Relaxed structures from a DFT study of S on Ge's site at the 30° Shockley partial in Ge (Fd-3m)

They can include metastable forms and reference structures, such as a clean host or a free molecule. Learned potentials proposed many of the starting structures, and made any amorphous part.

The defect in the dipole's cell (Ge575S), relaxed in r2SCAN:
576
Lattice="21.4749 -19.7064 0.976 20.3655 19.7064 -0.8394 0 0 16.0607" pbc="T T T"
Ge 12.515 9.421 -0.334
Ge 28.776 10.237 -0.276
Ge 17.223 6.144 -0.158
Ge 26.49 6.964 -0.196
Ge 26.472 9.413 -0.196
Ge 14.853 10.238 -0.208
Ge 14.881 12.709 -0.185
Ge 17.279 3.686 -0.088
Ge 24.249 3.689 -0.077
Ge 24.185 6.141 -0.136
Ge 19.544 6.96 -0.13
Ge 19.525 9.418 -0.144
Ge 21.844 10.236 -0.142
Ge 21.854 12.693 -0.111
Ge 17.221 13.518 -0.119
Ge 24.168 13.514 -0.141
Ge 24.207 15.971 -0.072
Ge 21.945 2.859 -0.049
Ge 17.285 15.979 -0.037
Ge 19.624 16.808 -0.015
Ge 19.744 -0.416 0.087
Ge 15.199 0.404 0.077
Ge 22.042 0.405 0.062
Ge 12.934 -0.43 0.161
Ge 12.97 -2.901 0.29
Ge 26.886 -2.869 0.261
Ge 29.329 -6.949 0.424
Ge 10.748 -6.301 0.459
Ge 31.664 -6.093 0.53
Ge 10.741 -3.895 0.461
Ge 31.667 -3.595 0.458
Ge 8.417 -7.034 0.59
Ge 6.143 -2.898 0.705
Ge 34.032 -2.828 0.889
Ge 6.202 -0.413 0.878
Ge 3.946 0.425 0.976
Ge 41.297 -0.427 1.111
Ge 39.013 0.418 1.17
Ge 4.23 2.884 1.195
Ge 34.268 -0.366 1.346
Ge 6.598 3.685 1.274
Ge 6.648 6.152 1.365
Ge 34.614 3.792 1.493
Ge 34.607 6.227 1.518
Ge 32.332 2.959 1.632
Ge 8.996 6.939 1.581
Ge 11.347 10.269 1.645
Ge 29.955 6.979 1.656
Ge 29.956 9.434 1.709
Ge 9.599 -0.653 1.797
Ge 11.434 2.808 1.755
Ge 13.753 3.669 1.838
Ge 13.711 6.134 1.751
Ge 27.653 6.161 1.81
Ge 16.038 6.96 1.833
Ge 16.029 9.424 1.812
Ge 25.31 10.23 1.819
Ge 25.314 12.679 1.846
Ge 18.458 2.861 1.943
Ge 25.422 2.858 1.937
Ge 20.77 3.681 1.945
Ge 27.72 3.712 1.853
Ge 20.709 6.137 1.886
Ge 23.021 6.958 1.872
Ge 23 9.411 1.861
Ge 18.357 10.238 1.86
Ge 18.376 12.7 1.891
Ge 20.702 13.518 1.907
Ge 30.073 -0.406 1.996
Ge 25.549 0.407 2.01
Ge 20.755 15.976 1.984
Ge 23.077 16.806 1.961
Ge 16.285 -0.42 2.137
Ge 23.247 -0.42 2.058
Ge 11.748 0.383 2.142
Ge 18.585 0.408 2.093
Ge 18.771 -16.818 2.183
Ge 21.091 -15.985 2.165
Ge 21.143 -13.526 2.243
Ge 21.066 -3.69 2.205
Ge 16.421 -2.876 2.226
Ge 23.378 -2.874 2.208
Ge 16.549 -12.676 2.299
Ge 23.468 -12.708 2.26
Ge 16.533 -10.229 2.327
Ge 23.483 -10.247 2.291
Ge 18.844 -9.415 2.289
Ge 25.812 -9.433 2.34
Ge 18.816 -6.962 2.277
Ge 25.799 -6.969 2.319
Ge 14.175 -6.164 2.347
Ge 21.128 -6.145 2.266
Ge 14.129 -3.711 2.295
Ge 28.08 -3.681 2.313
Ge 28.128 -6.147 2.404
Ge 9.582 -3.01 2.435
Ge 30.401 -2.829 2.396
Ge 32.218 0.632 2.365
Ge 30.493 -10.281 2.51
Ge 11.9 -9.457 2.451
Ge 11.883 -7.017 2.48
Ge 32.844 -6.95 2.574
Ge 7.257 -6.221 2.611
Ge 7.279 -3.781 2.657
Ge 35.19 -6.157 2.787
Ge 7.575 0.374 2.801
Ge 35.24 -3.685 2.879
Ge 37.611 -2.895 2.956
Ge 2.831 -0.428 2.978
Ge 0.546 0.416 3.039
Ge 37.899 -0.438 3.172
Ge 35.642 0.406 3.273
Ge 7.799 2.824 3.263
Ge 35.722 2.885 3.443
Ge 10.175 6.077 3.625
Ge 33.481 7.013 3.563
Ge 10.169 3.581 3.691
S 31.138 3.905 3.662
Ge 31.136 6.328 3.689
Ge 12.509 6.937 3.731
Ge 12.515 9.422 3.682
Ge 28.786 10.235 3.731
Ge 26.492 6.977 3.824
Ge 26.474 9.425 3.816
Ge 14.85 10.243 3.808
Ge 14.874 12.716 3.833
Ge 28.781 2.844 3.892
Ge 14.948 2.854 3.89
Ge 17.27 3.679 3.928
Ge 24.249 3.685 3.933
Ge 17.215 6.139 3.858
Ge 24.191 6.14 3.877
Ge 19.538 6.957 3.885
Ge 19.523 9.416 3.87
Ge 21.843 10.236 3.872
Ge 21.86 12.695 3.901
Ge 17.214 13.52 3.903
Ge 24.178 13.514 3.871
Ge 24.227 15.973 3.937
Ge 28.914 0.375 4.004
Ge 21.946 2.86 3.962
Ge 17.27 15.982 3.99
Ge 19.607 16.808 4.007
Ge 19.792 -0.415 4.089
Ge 26.623 -0.412 4.074
Ge 15.073 0.401 4.126
Ge 22.09 0.406 4.065
Ge 22.219 -16.819 4.166
Ge 17.654 -15.973 4.22
Ge 24.558 -15.99 4.189
Ge 17.593 -3.695 4.232
Ge 24.557 -3.696 4.237
Ge 19.896 -2.871 4.203
Ge 12.765 -0.456 4.239
Ge 17.682 -13.518 4.289
Ge 24.62 -13.528 4.271
Ge 19.996 -12.698 4.262
Ge 26.96 -12.717 4.339
Ge 19.997 -10.241 4.292
Ge 15.374 -9.423 4.348
Ge 22.317 -9.427 4.296
Ge 15.346 -6.971 4.342
Ge 22.294 -6.968 4.282
Ge 24.616 -6.156 4.312
Ge 17.653 -6.149 4.287
Ge 12.972 -2.903 4.313
Ge 26.875 -2.867 4.287
Ge 13.066 -10.256 4.428
Ge 26.986 -10.247 4.362
Ge 29.335 -6.95 4.438
Ge 29.325 -9.433 4.489
Ge 10.701 -6.171 4.485
Ge 31.673 -6.096 4.542
Ge 10.684 -3.709 4.493
Ge 31.688 -3.601 4.47
Ge 8.41 -7.022 4.601
Ge 6.186 -2.928 4.709
Ge 6.4 -0.461 4.823
Ge 34.071 -2.847 4.89
Ge 4.097 0.406 4.941
Ge 32.289 0.63 4.909
Ge 41.228 -0.427 5.172
Ge 38.942 0.416 5.245
Ge 4.252 2.874 5.199
Ge 34.454 -0.407 5.256
Ge 6.612 3.676 5.27
Ge 34.593 3.807 5.444
Ge 6.657 6.147 5.37
Ge 32.302 2.988 5.597
Ge 34.612 6.237 5.564
Ge 9.002 6.938 5.591
Ge 29.953 9.437 5.718
Ge 11.345 10.27 5.661
Ge 11.403 2.792 5.787
Ge 13.7 6.123 5.771
Ge 27.642 6.162 5.826
Ge 16.031 6.952 5.849
Ge 29.947 6.986 5.75
Ge 16.027 9.418 5.825
Ge 25.308 10.227 5.838
Ge 30.258 -0.382 5.941
Ge 13.736 3.651 5.86
Ge 27.681 3.716 5.903
Ge 20.711 6.138 5.898
Ge 23.023 6.956 5.885
Ge 22.998 9.41 5.874
Ge 18.357 10.233 5.875
Ge 18.381 12.694 5.903
Ge 25.307 12.675 5.867
Ge 20.707 13.517 5.918
Ge 18.46 2.863 5.954
Ge 25.394 2.858 5.95
Ge 20.77 3.682 5.959
Ge 20.764 15.976 5.991
Ge 23.088 16.808 5.966
Ge 16.323 -0.422 6.102
Ge 23.217 -0.422 6.108
Ge 18.612 0.409 6.075
Ge 25.509 0.407 6.085
Ge 18.756 -16.819 6.214
Ge 21.08 -15.984 6.19
Ge 21.063 -3.692 6.224
Ge 16.426 -2.877 6.232
Ge 23.374 -2.876 6.226
Ge 21.137 -13.526 6.264
Ge 16.554 -12.673 6.315
Ge 23.463 -12.703 6.28
Ge 16.533 -10.226 6.347
Ge 23.483 -10.242 6.308
Ge 18.844 -9.414 6.306
Ge 18.813 -6.961 6.298
Ge 25.808 -6.962 6.334
Ge 21.126 -6.147 6.284
Ge 14.135 -3.714 6.315
Ge 28.105 -3.666 6.326
Ge 11.576 0.358 6.265
Ge 11.9 -9.463 6.443
Ge 25.814 -9.428 6.358
Ge 11.888 -7.025 6.442
Ge 14.18 -6.168 6.355
Ge 28.14 -6.138 6.416
Ge 30.439 -2.817 6.405
Ge 30.494 -10.283 6.524
Ge 32.838 -6.95 6.594
Ge 7.248 -6.226 6.633
Ge 9.548 -2.999 6.584
Ge 7.255 -3.789 6.705
Ge 35.182 -6.155 6.81
Ge 35.227 -3.683 6.913
Ge 2.899 -0.425 6.934
Ge 7.389 0.411 6.926
Ge 37.587 -2.886 6.984
Ge 0.613 0.416 7.008
Ge 37.744 -0.417 7.237
Ge 9.528 -0.647 7.259
Ge 7.762 2.845 7.295
Ge 35.44 0.449 7.363
Ge 35.628 2.913 7.464
Ge 10.165 6.082 7.644
Ge 33.44 7.027 7.59
Ge 10.149 3.589 7.713
Ge 31.122 3.73 7.688
Ge 31.148 6.183 7.713
Ge 12.503 6.938 7.747
Ge 12.515 9.421 7.696
Ge 28.775 10.237 7.741
Ge 26.486 6.966 7.847
Ge 26.47 9.413 7.831
Ge 14.853 10.238 7.82
Ge 14.881 12.709 7.843
Ge 14.964 2.853 7.902
Ge 28.85 2.887 7.888
Ge 17.279 3.687 7.943
Ge 17.222 6.145 7.872
Ge 24.182 6.139 7.895
Ge 19.543 6.96 7.901
Ge 19.525 9.418 7.886
Ge 21.844 10.235 7.889
Ge 21.853 12.693 7.919
Ge 17.221 13.519 7.911
Ge 24.168 13.514 7.89
Ge 29.061 0.444 7.958
Ge 21.933 2.859 7.981
Ge 24.236 3.686 7.955
Ge 17.285 15.979 7.994
Ge 24.206 15.971 7.958
Ge 19.623 16.809 8.015
Ge 19.742 -0.418 8.117
Ge 26.757 -0.42 8.06
Ge 15.199 0.405 8.107
Ge 22.04 0.404 8.094
Ge 22.233 -16.82 8.173
Ge 17.598 -15.979 8.23
Ge 24.57 -15.992 8.193
Ge 17.585 -3.692 8.25
Ge 19.888 -2.871 8.22
Ge 12.934 -0.43 8.191
Ge 17.668 -13.522 8.313
Ge 24.627 -13.532 8.279
Ge 19.987 -12.702 8.281
Ge 26.966 -12.726 8.349
Ge 19.997 -10.244 8.309
Ge 22.317 -9.426 8.313
Ge 22.3 -6.967 8.297
Ge 24.622 -6.151 8.325
Ge 17.642 -6.147 8.305
Ge 24.564 -3.691 8.252
Ge 12.97 -2.901 8.32
Ge 26.888 -2.871 8.294
Ge 26.988 -10.254 8.375
Ge 13.056 -10.235 8.45
Ge 15.367 -9.422 8.367
Ge 15.336 -6.973 8.361
Ge 29.325 -9.437 8.504
Ge 29.331 -6.954 8.455
Ge 10.749 -6.302 8.489
Ge 10.741 -3.895 8.49
Ge 31.675 -3.601 8.498
Ge 8.415 -7.033 8.607
Ge 31.665 -6.095 8.563
Ge 6.142 -2.898 8.734
Ge 34.043 -2.841 8.924
Ge 6.202 -0.413 8.908
Ge 3.945 0.425 9.006
Ge 41.294 -0.426 9.14
Ge 39.008 0.417 9.201
Ge 4.23 2.883 9.226
Ge 6.598 3.684 9.305
Ge 34.265 -0.393 9.383
Ge 6.648 6.15 9.396
Ge 34.559 3.775 9.521
Ge 34.592 6.212 9.573
Ge 8.996 6.937 9.612
Ge 32.262 2.99 9.728
Ge 29.949 7.02 9.712
Ge 29.945 9.456 9.726
Ge 11.347 10.266 9.676
Ge 9.599 -0.654 9.826
Ge 11.434 2.808 9.786
Ge 13.71 6.135 9.781
Ge 27.661 6.157 9.838
Ge 16.028 9.426 9.842
Ge 13.752 3.67 9.869
Ge 27.697 3.706 9.903
Ge 20.71 6.137 9.917
Ge 16.038 6.961 9.863
Ge 23.022 6.957 9.905
Ge 23.001 9.411 9.892
Ge 18.357 10.239 9.891
Ge 25.312 10.229 9.851
Ge 18.376 12.7 9.922
Ge 25.315 12.677 9.875
Ge 20.702 13.519 9.937
Ge 30.089 -0.405 10.043
Ge 25.546 0.408 10.047
Ge 18.456 2.863 9.975
Ge 25.408 2.863 9.96
Ge 20.767 3.681 9.98
Ge 20.755 15.977 10.014
Ge 23.077 16.806 9.992
Ge 23.247 -0.42 10.089
Ge 18.585 0.409 10.125
Ge 18.751 -16.818 10.21
Ge 21.078 -15.986 10.192
Ge 21.066 -3.691 10.236
Ge 23.378 -2.874 10.239
Ge 16.285 -0.419 10.168
Ge 11.748 0.383 10.172
Ge 21.141 -13.528 10.275
Ge 16.532 -12.681 10.336
Ge 23.467 -12.711 10.291
Ge 23.482 -10.249 10.322
Ge 18.841 -9.417 10.32
Ge 18.815 -6.963 10.308
Ge 25.799 -6.972 10.35
Ge 21.128 -6.146 10.296
Ge 14.129 -3.709 10.325
Ge 28.085 -3.686 10.344
Ge 16.421 -2.874 10.256
Ge 16.53 -10.232 10.362
Ge 25.811 -9.436 10.371
Ge 14.175 -6.161 10.379
Ge 28.128 -6.151 10.434
Ge 30.403 -2.828 10.429
Ge 32.239 0.635 10.378
Ge 30.494 -10.284 10.54
Ge 11.897 -9.453 10.488
Ge 11.883 -7.016 10.511
Ge 9.582 -3.011 10.464
Ge 32.846 -6.954 10.605
Ge 7.258 -6.225 10.638
Ge 7.28 -3.785 10.684
Ge 35.193 -6.166 10.818
Ge 7.575 0.373 10.831
Ge 35.248 -3.7 10.91
Ge 37.613 -2.897 10.988
Ge 2.83 -0.429 11.008
Ge 0.545 0.415 11.068
Ge 37.897 -0.439 11.203
Ge 35.641 0.398 11.302
Ge 7.799 2.822 11.292
Ge 35.698 2.882 11.47
Ge 33.431 7.02 11.595
Ge 10.17 3.58 11.722
Ge 31.089 3.883 11.707
Ge 10.175 6.076 11.655
Ge 31.098 6.289 11.718
Ge 12.516 9.421 11.713
Ge 12.509 6.937 11.762
Ge 26.477 9.422 11.847
Ge 14.851 10.242 11.84
Ge 28.786 10.241 11.765
Ge 14.948 2.854 11.92
Ge 28.865 2.883 11.895
Ge 17.215 6.141 11.889
Ge 24.195 6.14 11.909
Ge 19.538 6.958 11.916
Ge 26.499 6.973 11.854
Ge 19.525 9.417 11.9
Ge 21.844 10.237 11.903
Ge 14.875 12.715 11.867
Ge 21.861 12.695 11.931
Ge 17.215 13.519 11.935
Ge 24.18 13.514 11.902
Ge 28.899 0.414 12.019
Ge 21.947 2.861 11.995
Ge 17.269 3.681 11.961
Ge 24.248 3.685 11.967
Ge 17.273 15.98 12.02
Ge 24.228 15.972 11.968
Ge 19.609 16.807 12.039
Ge 19.792 -0.414 12.12
Ge 26.635 -0.42 12.105
Ge 22.09 0.407 12.096
Ge 22.214 -16.82 12.19
Ge 17.633 -15.978 12.248
Ge 24.554 -15.991 12.217
Ge 19.895 -2.869 12.233
Ge 15.073 0.402 12.157
Ge 17.676 -13.522 12.32
Ge 24.62 -13.53 12.301
Ge 19.991 -12.701 12.292
Ge 19.996 -10.243 12.323
Ge 22.316 -9.427 12.326
Ge 22.293 -6.969 12.313
Ge 24.615 -6.157 12.341
Ge 17.653 -6.147 12.317
Ge 17.593 -3.694 12.262
Ge 24.557 -3.699 12.27
Ge 12.971 -2.902 12.343
Ge 26.871 -2.868 12.31
Ge 12.766 -0.456 12.269
Ge 26.96 -12.719 12.369
Ge 26.987 -10.249 12.392
Ge 15.371 -9.417 12.378
Ge 15.348 -6.968 12.372
Ge 13.072 -10.258 12.46
Ge 29.325 -9.436 12.519
Ge 29.336 -6.953 12.467
Ge 10.7 -6.169 12.515
Ge 10.684 -3.708 12.523
Ge 31.693 -3.607 12.499
Ge 8.409 -7.02 12.632
Ge 31.674 -6.1 12.572
Ge 6.188 -2.933 12.74
Ge 34.08 -2.862 12.916
Ge 6.4 -0.464 12.853
Ge 32.311 0.63 12.948
Ge 4.098 0.404 12.97
Ge 41.228 -0.427 13.202
Ge 4.252 2.873 13.227
Ge 34.451 -0.428 13.28
Ge 38.943 0.415 13.274
Ge 6.612 3.675 13.299
Ge 6.657 6.146 13.4
Ge 34.588 3.785 13.498
Ge 32.301 2.984 13.614
Ge 34.601 6.22 13.57
Ge 9.002 6.936 13.621
Ge 11.346 10.268 13.691
Ge 11.404 2.79 13.817
Ge 13.7 6.122 13.802
Ge 29.948 7.021 13.757
Ge 29.946 9.456 13.765
Ge 30.262 -0.378 13.938
Ge 13.736 3.651 13.891
Ge 27.699 3.707 13.896
Ge 20.713 6.138 13.929
Ge 27.659 6.158 13.855
Ge 16.031 6.952 13.881
Ge 23.025 6.957 13.914
Ge 16.028 9.418 13.857
Ge 23 9.41 13.905
Ge 18.358 10.233 13.906
Ge 25.311 10.225 13.867
Ge 18.382 12.694 13.934
Ge 25.309 12.673 13.899
Ge 20.708 13.517 13.948
Ge 18.463 2.864 13.985
Ge 25.41 2.866 13.982
Ge 20.773 3.683 13.991
Ge 20.766 15.975 14.022
Ge 23.09 16.808 13.997
Ge 16.323 -0.421 14.132
Ge 23.22 -0.421 14.137
Ge 18.613 0.41 14.105
Ge 25.51 0.411 14.108
Ge 18.754 -16.819 14.237
Ge 21.079 -15.985 14.217
Ge 21.138 -13.526 14.291
Ge 16.539 -12.677 14.341
Ge 23.463 -12.703 14.309
Ge 23.483 -10.242 14.337
Ge 18.842 -9.415 14.336
Ge 18.813 -6.962 14.327
Ge 21.125 -6.147 14.314
Ge 14.135 -3.712 14.345
Ge 21.062 -3.691 14.254
Ge 16.426 -2.876 14.262
Ge 23.372 -2.874 14.257
Ge 11.576 0.357 14.296
Ge 16.532 -10.229 14.373
Ge 25.814 -9.428 14.387
Ge 25.807 -6.962 14.363
Ge 14.181 -6.164 14.385
Ge 28.139 -6.137 14.442
Ge 28.1 -3.666 14.352
Ge 30.434 -2.81 14.422
Ge 11.898 -9.458 14.469
Ge 11.889 -7.022 14.472
Ge 30.495 -10.284 14.554
Ge 32.839 -6.952 14.624
Ge 9.549 -2.999 14.615
Ge 7.25 -6.231 14.668
Ge 7.257 -3.792 14.739
Ge 35.182 -6.157 14.845
Ge 35.228 -3.685 14.944
Ge 37.589 -2.888 15.014
Ge 2.9 -0.426 14.965
Ge 0.614 0.415 15.038
Ge 7.389 0.41 14.956
Ge 9.528 -0.648 15.29
Ge 37.747 -0.419 15.27
Ge 7.762 2.845 15.325
Ge 35.444 0.451 15.378
Ge 35.664 2.915 15.483
Ge 33.442 7.026 15.598
Ge 10.15 3.588 15.743
Ge 31.137 3.723 15.697
Ge 10.166 6.082 15.674
Ge 31.152 6.178 15.708
Ge 12.504 6.937 15.778
Ge 14.966 2.852 15.932
Ge 28.864 2.885 15.898
Ge 29.065 0.44 15.96
Ge 26.758 -0.418 16.082
Ge 22.234 -16.819 16.201
Ge 24.571 -15.992 16.222
Ge 17.624 -15.977 16.269
Ge 17.672 -13.519 16.333
Ge 24.628 -13.531 16.308
Ge 19.989 -12.7 16.308
Ge 19.998 -10.242 16.338
Ge 22.318 -9.424 16.343
Ge 22.3 -6.965 16.327
Ge 17.642 -6.146 16.334
Ge 17.585 -3.691 16.279
Ge 24.563 -3.69 16.281
Ge 19.887 -2.87 16.25
Ge 26.967 -12.725 16.378
Ge 26.988 -10.252 16.405
Ge 15.368 -9.422 16.393
Ge 15.337 -6.973 16.389
Ge 24.622 -6.15 16.354
Ge 13.057 -10.235 16.472
Ge 29.325 -9.435 16.533
